DFT results

Cd5S2SeTe2 (space group I-4m2); DFT-PBEsol; hole eff. mass (directional harmonic avg.) 0.155 mₑ; isotropic shear modulus μ (Hill approximation) 15.26 GPa; Hill Young's modulus E_H 41.57 GPa; C11 77.67 GPa; C12 31.44 GPa
Ca4Ag (space group I4/m, #87); DFT-r2SCAN (remark: without LO-TO splitting); top zone-centre optical mode 168 1/cm
Sc7In (space group Fm-3m, #225); DFT-HSE06; formation energy from the elements -0.1 eV atom⁻¹
NaLiNb2O4 (space group P-3m1, #164), m/n superlattice, m = 1, n = 1; DFT-PBEsol; ε_∞ (isotropic average) 8.254; directionally averaged lattice thermal conductivity κ_L at room temperature 21.75 W/(m·K); phonon thermal conductivity κ_ph in the plane normal to c at room temperature 30.15 W/(m·K); lattice contribution to the c-axis thermal conductivity at room temperature 4.943 W/(m·K); mean phonon thermal conductivity κ_ph at room temperature, excluding phonon-isotope scattering 21.92 W/(m·K); n_avg (long-wavelength limit, mean over directions) 2.873
L12 Ni3Co; PBEsol+DMFT; maximum dynamically screened moment of a d shell in the paramagnetic state 1.416 Bohr magnetons; largest instantaneous d-shell magnetic moment 1.795 Bohr magnetons; quasiparticle mass enhancement 1/Z 3.175
CdPbF6 (space group R-3, #148), +3% equibiaxial strain in (0001), other strain components zero; PET-MAD-S 1.6 (machine-learned potential); lowest q = 0 optical phonon frequency ν_opt (minus sign if imaginary) 85.02 1/cm
Sr2SnSe3 (space group P-3m1, #164); DFT-r2SCAN; formation energy from the elements -1.7 eV atom⁻¹
GaGeSbSe4 (space group R3m, #160), lattice fixed to that of ScGeSbSe4; DFT (LDA); density of states within about 0.2 eV of the Fermi energy 0.164 states/eV per atom